Computed values

compound & symmetry & system & theory & remark & result \\
\hline
non-crystalline Ga-Zn oxide of metal composition Ga:Zn = 2:1 & - & O atom (bonded to 2 Ga and 1 Zn; 3.01 Å from the defect) at interstitial H (charge -1; as H on metal; nearest metals Ga at 1.6 Å, Ga at 2.5 Å, Zn at 2.6 Å, Ga at 2.9 Å and Ga at 3.1 Å) & r2SCAN meta-GGA & such values missed their lab check; a learned potential made the glass; usually not the lowest form at this charge & C_Q(¹⁷O) 5.27 MHz; electric field gradient asymmetry parameter 0.43 \\
interstitial nitrogen just below the aluminum-terminated (100) surface of NiAl & - & least strongly bound atom of the N adlayer (10.6 nm⁻², 7 per cell), lowest-energy site at a depth of 2.15 to 4.3 Å, other adatoms remaining on the surface & r²SCAN+rVV10 on rescaled rev-vdW-DF2 geometries & the same calculation in rev-vdW-DF2 missed its lab check on pure metals & energy relative to the adsorbed state N* 3.00 eV \\
single Cr adatom supported on a WSe$_{2}$ monolayer sheet & - & - & r²SCAN+rVV10 & this method missed its lab check on metal adatoms & adsorption energy relative to the free atom (negative = bound) -0.885 eV \\
beta-Ga2O3 & C2/m & C on O's site next to S on O's site, charge +1, spin 1/2, on the O site with 3 Ga at a mean 1.91 Å and the O site with 3 Ga at a mean 1.91 Å, about C1 symmetry, nucleus: Ga with 3 O at 1.82 to 1.88 Å and 1 C at 1.94 Å, 1.94 Å from the atom with the most spin & DD-PBE0 on HSE06 geometries & this charge is never the stable one & ⁶⁹Ga quadrupole coupling constant -31.5 MHz; local spin population from Voronoi analysis 0.009 electrons \\
hydroxylated α-Al$_{2}$O$_{3}$(0001) surface with 15.3 bridging OH groups per nm² & - & band of the bend of OH bonded to two Al (the 3rd highest in wavenumber of 3 such; 2 modes per cell) at the reacting site after the step O-H* + SiPh(OMe)3 → O-SiPh(OMe)2* + MeOH, cell area 1.4 nm² & DFT (PBEsol) & such values missed their lab check in r2SCAN+rVV10; the product may have lower forms & harmonic band position averaged over modes with intensities as weights 843 1/cm \\
monoclinic HfO$_{2}$ & No. 14 & $\mathrm{Sc_{Hf}}$-$\mathrm{Cu_{i}}$ associate, charge -1, spin 1/2, about C1 symmetry, nucleus: Hf with 7 O at 2.08 to 2.26 Å and 1 Cu at 2.68 Å, 2.68 Å from the atom with the most spin & HSE06 hybrid DFT & hardly checked against measurements for such a metal; this charge is never the stable one; the orbital term is left out, and may be large; the isotropic part lacks core polarization & isotropic component of the ¹⁷⁷Hf hyperfine tensor -2.99 MHz; ¹⁷⁷Hf anisotropic hyperfine parameter b (A∥ = a + 2b) 3.70 MHz \\
c-In$_{2}$O$_{3}$ & - & $\mathrm{Te_{O}}$ defect, net magnetization 1 μB (q = +5), 0 μB (q = +4) & HISS & one charge is never the lowest (negative U); it has rearranged away from the named sites; an unsure charge correction; such values missed their lab check & spectral width of the emission at T = 0 K (e⁻ capture, initial q = +5) 0.46 eV \\
bare Cu(111) & - & C atom (in CH3; bonded to 3 H, and to 3 Cu of the surface; one of 2 alike) of the adsorbed product of the step AlMe* → Al* + Me* (earlier: AlMe3 monomer dissociates at its bond to Me, then the fragment gives Me to the face), coverage 1.14 per nm² & PBEsol ΔSCF on r²SCAN+rVV10 geometries & not checked against measurements; the product may have lower forms & ΔBE(C 1s) vs. C bonded to 3 H and Al in AlMe3(g) (adsorbate-free surface work function added) -0.85 eV \\
P in place of Co at the Σ3 (112)[1$\bar{1}$0] symmetric tilt boundary of CaF2-structure CoSi$_{2}$ & - & one impurity atom per 1.04 nm² & DFT (PBEsol) & not checked against measurements & minimum segregation energy over all sites, relative to a substitutional site in bulk CoSi$_{2}$ (negative if bound) -0.59 eV \\
CH$_{3}$CH(CH$_{3}$)OH adsorbed on Ru(0001) precovered with 0.6 cymene per nm² & - & 1.59 nm² cell, cymene: p-cymene & optB88-vdW//rev-vdW-DF2 & the same calculation in rev-vdW-DF2 missed its lab check on clean surfaces; the clean surface's cell may differ in width & E$_{ads}$ − E$_{ads}$(clean surface), positive if weaker 0.03 eV \\
NbSi$_{2}$ & No. 180 & $\mathrm{Cr_{Si}}$ defect, element-rich limits at μ$_{i}$ = μ$_{i}$(pure element) or where a vacancy formation energy reaches zero, other compounds neglected & r2SCAN meta-GGA & not checked against measurements & heat of solution of bulk chromium at the Nb-rich limit 1.05 eV; heat of solution of bulk chromium at the Si-rich limit 1.86 eV \\
SiO$_{2}$ film on the Si(110) substrate & - & Si atom (bonded to 1 F at 1.57 Å and 3 O at 1.58 to 1.61 Å; bonded to the added F; 4.3 Å into the amorphous SiO2 from the interface) at a Si dangling bond (backed by three O) with added F (charge 0; 4.6 Å into the amorphous SiO2 from the interface) in a stack & r²SCAN ΔSCF on HSE06 geometries & atoms' shifts narrowly missed their lab check; one small model of the interface; the frozen core made Si's shifts 12% too large in test molecules; includes this model's interface dipole & Si 2p binding energy minus its mean over interior atoms of the silicon without the defect 4.13 eV \\
a single W adatom on Mo(110) with Ir in a quarter of its top layer & - & - & transition-state theory on r²SCAN+rVV10 & not checked against measurements; the added element's arrangement is assumed; the prefactor is assumed, and may be tenfold off & rate constant k$_{ex}$(25 °C) per path for exchange with a surface atom 1.8e-18 s⁻¹; rate constant k$_{ex}$(100 °C) per path for exchange with a surface atom 2.1e-12 s⁻¹; rate constant k$_{ex}$(250 °C) per path for exchange with a surface atom 1.7e-05 s⁻¹; rate constant k$_{ex}$(400 °C) per path for exchange with a surface atom 0.12 s⁻¹ \\
a-SiO$_{2}$ (4.1 OH/nm²) & - & reaction O-H* + O-Mg(EtCp)* → (O)2Mg* + EtCpH (later ligand exchange; following O-H* + Mg(EtCp)2 → O-Mg(EtCp)* + EtCpH; the grafted Mg is bonded to one O and one OH of the surface), 1.45 nm² supercell & HSE06-D3(BJ)//r²SCAN+rVV10 & r2SCAN+rVV10 missed its lab check on barriers; one patch of a glass that a learned potential made & energy barrier, largest rise from a minimum to a saddle point 0.69 eV; activation barrier for the reverse reaction, starting from the adsorbed products 0.54 eV; overall barrier height including desorption, max(E$_{j}$ − E$_{i}$) over all states i and later states j 2.24 eV \\
a-In–Ga–Zn–O with cation ratio In:Ga:Zn = 1:3:2 & - & H atom (of a hydroxyl; nearest O at 0.974 and 2.35 Å; its O has Ga at 1.95 Å (which has 5 O), Ga at 1.99 Å (5 O)) at interstitial H (charge +1; as a hydroxyl; nearest metals Ga at 2.5 Å, Ga at 2.5 Å, Ga at 3.3 Å, Zn at 3.4 Å and Ga at 3.5 Å) & LAK on r²SCAN geometries & such values missed their lab check, which had only other elements; a learned potential made the glass & ²H quadrupolar coupling constant (C_Q) 0.274 MHz; electric field gradient asymmetry parameter 0.10 \\
the reaction Si2Cl6* → SiCl2SiCl3* + Cl* on Si-terminated TaSi2(10-12) precovered with 15.7 F per nm² & - & 1.53 nm² cell & harmonic transition-state theory on rev-vdW-DF2 & this method missed its lab check on clean surfaces' barriers; the layer has a lower arrangement that the search missed; the barrier may be far too high, as the path may not begin at the reactant's lowest pose; the surface itself rearranges; counts from the reactant's rearranged layer; the top may be too high, as its layer is in a higher form than the reactant's; the search may have missed a lower arrangement of the layer; may include a further rebuilding of the surface; no saddle was found on the path; may be too fast, as any rise to the separated fragments isn't counted & log₁₀ of the reaction probability per gas-surface collision at 300 °C, without blocking by the layer -21.0 \\